DFT results

thallium rubidium tin iodide (TlRbSn2I6) [P4/mmm]; DFT (PBE); formation energy from the elements -0.8 eV atom⁻¹
V2S5 (vanadium(V) sulfide) [I4/mmm]; DFT (PBEsol); formation energy from the elements -0.4 eV atom⁻¹
zirconium titanium niobium silicide (ZrTiNb2Si4) [Pmm2]; PET-OMat-S (machine-learned potential); formation energy from the elements -0.4 eV atom⁻¹
WSSe [P3m1]; DFT (PBEsol) (remark: doubtful: it includes the strain energy of another functional's geometry); formation energy from the elements -0.7 eV atom⁻¹
Sn2GePb [Pmm2]; PET-MAD-S 1.6 (machine-learned potential); formation energy from the elements 0.1 eV atom⁻¹
AuIn3 [P42/mnm]; DFT (PBE) (remark: doubtful: it includes the strain energy of another functional's geometry); formation energy from the elements 0.0 eV atom⁻¹
CoTe (cobalt monotelluride) [P63/mmc]; DFT (PBE); formation energy from the elements 0.0 eV atom⁻¹ [measured: formation enthalpy = -38 kJ/mol (298 K)]
TiSnS3Se [P3m1]; PET-OMAD-S (machine-learned potential) (remark: doubtful: it includes the strain energy of another functional's geometry); formation energy from the elements -0.6 eV atom⁻¹
PbZrO3 (lead(II) zirconate) [Amm2]; MACE-MPA-0 (machine-learned potential); formation energy from the elements -2.6 eV atom⁻¹
Sc3YIn2Ga3N9 [P31m]; vdW-DF (remark: doubtful: it includes the strain energy of another functional's geometry); formation energy from the elements -0.9 eV atom⁻¹
GeBi2Sb2Te7 [P3m1]; AM05 (remark: doubtful: it includes the strain energy of another functional's geometry); formation energy from the elements -0.2 eV atom⁻¹
ScTaO4 (scandium orthotantalate) [I-4m2]; AM05; formation energy from the elements -3.1 eV atom⁻¹
Hf5CO4 [R-3m]; DFT (PBE) (remark: doubtful: it includes the strain energy of another functional's geometry); formation energy from the elements -1.9 eV atom⁻¹
AgGaO2 (silver gallate) [P3m1]; r2SCAN+D4; formation energy from the elements -1.1 eV atom⁻¹
Si2Sb2O [Cmc21]; DFT (PBE) (remark: doubtful: it includes the strain energy of another functional's geometry); formation energy from the elements -0.5 eV atom⁻¹
hafnium tin oxide (Hf3SnO8) [P2/m]; DFT (PBEsol); formation energy from the elements -3.2 eV atom⁻¹